DFT results

* GeBi2Sb2Te7 (P3m1), +1.5% biaxial strain in the (0001) plane, other dimensions held: DFT (LDA) (remark: doubtful: the gap is so narrow that the bands may be inverted) mean electron effective mass 0.11 m_e
* barium silver tin sulfide (BaAg₂SnS₄) (I222), +0.5% biaxial strain in the (001) plane: PBE0@PBE calculated smallest direct gap 2.783 eV
* lead zirconium niobium oxide (Pb₃ZrNb₂O₉) (Cmmm), on the lattice of Pb3ZrTi2O9: DFT-PBEsol calculated band gap 0.00 eV
* zirconium vanadium carbide (ZrV₃C₄) (R3̄m): PET-MAD-S 1.6 (machine-learned potential) lowest optical phonon at the zone centre (negative if imaginary) 141.9 cm⁻¹
* La-Sc compound LaSc (P4/mmm), +2% biaxial strain in the (001) plane: DFT (LDA) density of states within about 0.2 eV of the Fermi level 1.059 states/eV per atom, mean Fermi velocity 4.137 10⁵ m/s
* Co-Pt compound CoPt (P6̄m2), on the lattice of CoCu: DFT-PBEsol density of states within about 0.2 eV of the Fermi level 0.843 states/eV per atom, mean Fermi velocity 4.515 10⁵ m/s, spin polarisation near the Fermi level -61.03 %, largest spin moment on one atom 1.754 μB; vs observed: unstrained CoPt (CuAuI type, P4/mmm): ordered moment = 1.6 μB (for Co, ordered)
* ordered Si₀.₅Sn₀.₅ (P3m1), +1% biaxial strain in the (11-20) plane: DFT-PBEsol lattice constant a 4.229 Å, lattice constant c 10.60 Å, density 4.496 g/cm³, mean distance to the nearest neighbour 2.527 Å, shortest distance from Si to its first shell of neighbours 2.363 Å, longest distance from Si to its first shell of neighbours 2.604 Å
* lutetium lanthanum scandium silicide (LuLa₄Sc₃Si₄) (C2/m): DFT-PBEsol formation energy -0.62 eV/atom
* barium sodium sulfide (BaNa₂S₂) (P3̄m1), on the lattice of BaAg2S2: DFT-PBEsol calculated band gap 2.97 eV
* AgCuAl (P3m1): DFT (LDA) mean Fermi velocity 9.362 10⁵ m/s
* ilmenite-type MnNiO₃, +3% uniaxial strain along [1-100]: DFT-r2SCAN (remark: not the ground state; doubtful) mean electron effective mass 1.73 m_e
* Ge₉Si₅ (R3m), -0.8% biaxial strain in the (0001) plane: Tersoff (force field) volume 21.4 Å³/atom
* 2H-SiC, -1% biaxial strain in the (0001) plane: PBE0@PBE calculated smallest direct gap 5.840 eV; vs observed: unstrained SiC (3C, F-43m): smallest direct gap = 5.8 eV (X5v-X1c critical point transition, assigned with band calculation, reflectivity)
* wurtzite InP (P6₃mc), +1% biaxial strain in the (0001) plane: DFT-PBEsol strain normal to the (0001) plane -0.555 %
* ordered Zn₂Sn₀.₅Si₀.₅O₄ (F4̄3m): SevenNet-l3i5 (machine-learned potential) lowest optical phonon at the zone centre (negative if imaginary) 70.22 cm⁻¹
* low-temperature Ni₃Sn₂, -1% biaxial strain in the (001) plane: PET-MAD-S 1.6 (machine-learned potential) volume 14.7 Å³/atom
* ordered MgSe₀.₇₅Te₀.₂₅ (Cm): SCAN (remark: doubtful: it includes the strain energy of another functional's geometry) formation energy -1.31 eV/atom
* RbCuH₂O₂ (C2), on the lattice of KCuH2O2: DFT-HSE06 calculated band gap 4.18 eV
* GeSiN2O (Cc), +0.5% biaxial strain in the (100) plane: DFT-PBE (remark: doubtful) hole mass (harmonic mean over directions) 5.715 m_e
* ordered In₀.₅Ga₀.₅N (P3m1), +1.5% biaxial strain in the (11-20) plane: DFT-PBEsol strain normal to the (11-20) plane -1.121 %
* tantalum tungsten silicide (TaWSi₂) (Pmmm), at 3 GPa: DFT (LDA) volume 14.3 Å³/atom
* yttrium scandium oxide (YScO₃) (Pm3̄m): DFT-r2SCAN volume 12.7 Å³/atom
* silver thallium telluride (AgTlTe) (Pnma), +1.6% biaxial strain in the (001) plane, other dimensions held: DFT-PBE (remark: doubtful) hole mass (harmonic mean over directions) 0.588 m_e
* zirconium molybdenum aluminum nitride (Zr₃Mo₂AlN₆) (P3m1), -3% uniaxial strain along [0001]: PET-OMAD-S (machine-learned potential) volume 10.6 Å³/atom
* HfGeSi (P2), at 8 GPa: RPBE (remark: doubtful) density of states within about 0.4 eV of the Fermi level 0.297 states/eV per atom
* Cd3ZnSe4 (Pm), +2.4% uniaxial strain along [100]: DFT-PBEsol hole mass (harmonic mean over directions) 0.173 m_e, energy relative to the unstrained cell 3.046 meV/atom, uniaxial stress, positive in tension 1.666 GPa
* nickel cobalt oxide (NiCoO₂) (R3̄m): DFT-PBEsol formation energy -0.94 eV/atom
* Hf-Ni-Sn compound Hf₂Ni₂Sn (P4/mbm), +2.25% uniaxial strain along [100], other dimensions held: DFT-PBE mean distance to the nearest neighbour 2.648 Å, shortest distance from Ni to its first shell of neighbours 2.537 Å, longest distance from Ni to its first shell of neighbours 2.860 Å
* Co-Pd compound Co₅Pd (P3̄m1), -1.6% uniaxial strain along [1-100]: EAM (force field) volume 11.8 Å³/atom
* ordered In₀.₅Ga₀.₅AlO₃ (Cm), -2% uniaxial strain along [100]: DFT-PBE volume 10.9 Å³/atom
* ilmenite KSbO₃: HSE06@PBE calculated band gap 4.51 eV
* hafnium zirconium nitride (HfZr₅N₆) (P2/m): optB86b-vdW (remark: doubtful: it includes the strain energy of another functional's geometry) formation energy -1.99 eV/atom